First-principles data

Task: estimate the MS-B86bl result for S substituting for Se (next to 1 Mg and 3 Sc) in MgYSc4Se8 [R3m] (1 in 16) (remark: doubtful: it includes the strain energy of another functional's geometry).
Answer: substitution energy E_sub -0.26 eV

Task: estimate the GGA-PBEsol result for a Ga-on-Zn substitution (site 1 of 2) in Zn4MgO5 [#71] (site fraction 1/20).
Answer: substitution energy E_sub 0.17 eV

Task: estimate the MACE-MPA-0 (machine-learned potential) result for a Cd-on-Ga substitution in GaPd5Y [#123] (site fraction 1/4).
Answer: substitution energy E_sub 1.75 eV

Q: What does BEEF-vdW give for Si substituting for Ge in LaTaGe [P4/nmm] (1 in 8) (remark: doubtful: it includes the strain energy of another functional's geometry)?
A: The substitution energy E_sub is -0.05 eV.

Task: estimate the r²SCAN result for a Mn-on-vanadium substitution (site 4 of 4) in Mo3V8Hf [#156] (site fraction 1/24).
Answer: substitution energy E_sub 0.03 eV

Task: estimate the r²SCAN+rVV10 result for a N-on-S substitution (4-fold site) in Co2BaS3 [#63] (site fraction 1/12) (remark: doubtful: it includes the strain energy of another functional's geometry).
Answer: substitution energy E_sub 1.47 eV

Task: estimate the rMS-RPBEl result for a Ge-on-Ga substitution in Ga3Sc10As3 [#189] (site fraction 1/6) (remark: doubtful: it includes the strain energy of another functional's geometry).
Answer: substitution energy E_sub -0.77 eV

Task: estimate the MS0 result for a Se-on-Bi substitution (site 3 of 3) in Y4SbBi3 [#13] (site fraction 1/12) (remark: doubtful: it includes the strain energy of another functional's geometry).
Answer: substitution energy E_sub -1.75 eV

Q: What does MACE-MPA-0 (machine-learned potential) give for a Sc-on-Au substitution in purple plague (AuAl2) (site fraction 1/16)?
A: The substitution energy E_sub is 2.92 eV.

Q: What does MACE-MPA-0 (machine-learned potential) give for a Sn-on-Co substitution in L12 Pt3Co (site fraction 1/8)?
A: The substitution energy E_sub is -0.84 eV.

Q: What does r²SCAN+rVV10 give for a Ni-on-Co substitution (site 4 of 5) in Pt7Co5 [#8] (site fraction 1/15) (remark: doubtful: it includes the strain energy of another functional's geometry)?
A: The substitution energy E_sub is 0.09 eV.

Q: What does GGA-PBEsol give for a Zn-on-Al substitution in AlCu2BS4 [#82] (site fraction 1/4)?
A: The substitution energy E_sub is 1.30 eV.

Q: What does GGA-PBEsol give for Na substituting for Ca in Ca2Ir3O8 [R-3m] (1 in 4)?
A: The substitution energy E_sub is 3.36 eV.

Q: What does rev-vdW-DF2 give for a Zn-on-In substitution (9-fold site) in In3La5O [#69] (site fraction 1/12) (remark: doubtful: it includes the strain energy of another functional's geometry)?
A: The substitution energy E_sub is 0.60 eV.

Task: estimate the mBEEF result for Nb substituting for Zr in HfZrZn2 [P4/mmm] (1 in 8) (remark: doubtful: it includes the strain energy of another functional's geometry).
Answer: substitution energy E_sub 0.97 eV

Q: What does LDA give for a vanadium-on-Ta substitution in IrTaSi [#62] (site fraction 1/8) (remark: doubtful: it includes the strain energy of another functional's geometry)?
A: The substitution energy E_sub is 0.60 eV.

Task: estimate the r²SCAN result for Hg substituting for Cd (site 4 of 4) in MgCd4S3Se2 [Cm] (1 in 16).
Answer: substitution energy E_sub 1.17 eV

Task: estimate the HSE result for a Pt-on-Ti substitution in β-AuTi3 [#223] (site fraction 1/24).
Answer: substitution energy E_sub -1.40 eV

Q: What does GGA-PBEsol give for a Ru-on-Nb substitution in Co2Nb [#227] (site fraction 1/8)?
A: The substitution energy E_sub is 0.30 eV.

Q: What does LDA give for Co substituting for Ir in SrCaIr2Si2 [P4mm] (1 in 8) (remark: doubtful: it includes the strain energy of another functional's geometry)?
A: The substitution energy E_sub is 0.81 eV.

Task: estimate the GGA-PBEsol result for Ni substituting for Co in LaCoC2 [Cc] (1 in 8).
Answer: substitution energy E_sub 0.01 eV

Q: What does r²SCAN+rVV10 give for a C-on-N substitution (site 1 of 7) in NbTi3Zr3N7 [#8] (site fraction 1/21)?
A: The substitution energy E_sub is 1.63 eV.

Q: What does PET-OMat-S+D3(BJ) (machine-learned potential) give for a Sr-on-K substitution (9-fold site) in InKBr3 [#147] (site fraction 1/8)?
A: The substitution energy E_sub is -1.51 eV.

Task: estimate the r²SCAN result for a Hg-on-Cd substitution in CdMg2Se2Te [#8] (site fraction 1/6).
Answer: substitution energy E_sub 0.94 eV